Simulation summary

Boron incorporated on the sulfur sublattice in orthorhombic Ir1 S1 Sb1 (space group Pmn2₁) (substitution level 1/8) was studied in PET-OMat-S (machine-learned potential), where its energy of substitution equals 2.9 eV. Arsenic incorporated on the carbon sublattice (site 4 of 5) in rhombohedral ordered Sn₀.₂Si₀.₈C (space group R3m) (substitution level 1/15) was studied in SevenNet-l3i5 (machine-learned potential), where its energy of substitution equals 1.4 eV. an orthorhombic As3 Ga1 In2(1 0 0) slab (space group Imm2) (4.2 Å slab) was studied in DFT (PBEsol), where its electron affinity (EA) equals 3.6 eV. Within DFT (PBEsol), the (10-11) surface of ilmenite-type ZnSnO3 (space group R-3) (8.8 Å film) is found to have a VBM depth below vacuum of 6.9 eV. Within WC, chlorine incorporated on the oxygen sublattice (4-fold site) in M'-type YTaO₄ (substitution level 1/16) is found to have a total magnetic moment per cell of 1 μ_B and a maximum atom-resolved spin moment of 0.491 μ_B. Within r2SCAN meta-GGA, a neutral Zn-on-Cd antisite (site 2 of 3) in BeCd3Zn2S6 (space group P3m1) (36-atom cell, from the pure elements) (remark: doubtful: the cells may differ in a second way, such as a distortion that only some of them made, so their differences needn't come from the stated change) is found to have an E_f of -0.6 eV. Indium incorporated on the zinc sublattice in trigonal ordered Mg₀.₅Zn₀.₅Te (space group P3m1) (11.1% In doping, -0.8% biaxial strain in the (0001) plane) was studied in DFT (PBEsol) (remark: doubtful), where its total magnetic moment per cell equals 0.456 μ_B and its maximum atom-resolved spin moment equals 0.073 μ_B. Within r²SCAN+D3(BJ), a two-dimensional crystal of rhombohedral Bi1 Sb1 Te3 (space group R3m) (layer number N = 1) (remark: doubtful) is found to have an electron affinity (EA) of 4.3 eV. a Ge(1 1 1) slab (16.6 Å layer with hydrogen surface passivation) was studied in r2SCAN meta-GGA, where its electron affinity (EA) equals 4.1 eV. Within MACE-MPA-0 (machine-learned potential), orthorhombic In4 Ni1 (space group Ccce) is found to have a lowest zone-centre optic mode frequency (negative when imaginary) of 38.51 1/cm. Within DFT-LDA, InAl3N2AsP (space group Pm) is found to have a DOS near EF (about ±0.4 eV) of 0.099 states/eV per atom. a tetragonal C1 N1 Zr2(1 1 0) slab (space group P4/mmm) (4.6 Å slab) was studied in DFT (PBEsol), where its γ_surf equals 1.8 J/m2. Within DFT-LDA, Ge substituting for Si (site 4 of 4) in ZrTiSi4 (space group Amm2) (1 in 20) (remark: doubtful: it includes the strain energy of another functional's geometry) is found to have an energy of substitution of 0.2 eV. a 3R-CuRhO₂(101̄0) slab (3.5 Å slab) was studied in DFT (PBEsol), where its γ_surf equals 1.2 J/m2. Copper incorporated on the silicon sublattice (next to 2 Co and 2 Ni) in orthorhombic Co1 Ni2 Si6 (space group Immm) (substitution level 1/24) was studied in DFT (PBEsol), where its DOS near EF (about ±0.4 eV) equals 0.210 states/eV per atom. an orthorhombic Ge1 Pd1 Pt1 Si1(0 1 0) slab (space group Pmc2₁) (12.3 Å slab) was studied in vdW-DF-cx, where its electron work function equals 4.7 eV. Chlorine incorporated on the selenium sublattice (site 1 of 3) in trigonal ordered ZnSe₀.₇₅Te₀.₂₅ (space group P3m1) (16.7% Cl-doped) was studied in HSEsol (remark: doubtful), where its total magnetic moment per cell equals 0.125 μ_B and its maximum atom-resolved spin moment equals 0.046 μ_B. A neutral S vacancy (next to 5 Bi and 1 Sb) in a sheet of Bi3SbS3Te3 (20-atom cell, from the pure elements) was studied in PET-OMat-S (machine-learned potential), where its E_f equals 1.8 eV. Within HSE06@PBE, a trigonal ordered Al₀.₅Ga₀.₅As(112̄0) slab (space group P3m1) (8.0 Å slab) is found to have a VBM depth below vacuum of 5.7 eV. Within DFT (PBE), monoclinic ordered Ga₀.₇₅Al₀.₂₅N (space group C2/m) is found to have a mass density of 6.451 g/cm^3, an average nearest-neighbor distance of 2.089 angstrom, a unit cell dimension a of 9.899 angstrom, a unit cell dimension b of 2.984 angstrom, a lattice parameter c of 5.172 angstrom and a cell angle beta (conventional cell) of 99.99 degrees. Within DFT (PBEsol), Ir3Ge7-type Mo₃Sb₇ (remark: doubtful: the average over energy may be far from the value at the Fermi level itself, and can even change the other way) is found to have a DOS near EF (about ±0.4 eV) of 0.707 states/eV per atom. Within DFT (PBEsol), monoclinic In1 N7 Sc6 (space group C2/m) is found to have a unit cell dimension a of 13.86 angstrom, a unit cell dimension b of 3.183 angstrom and a lattice parameter c of 7.773 angstrom. P substituting for S in a sheet of ZrSSe (1 in 12) was studied in DFT-LDA (remark: doubtful: it includes the strain energy of another functional's geometry), where its energy of substitution equals 2.4 eV. trigonal ordered Sn₀.₂₅Si₀.₂₅Ge₀.₅ (space group P3m1) was studied in PET-OMAD-S (machine-learned potential), where its ΔE_mix vs. P3m1 SnSi₃ and P3m1 SnGe₃ equals 2.522 meV per atom.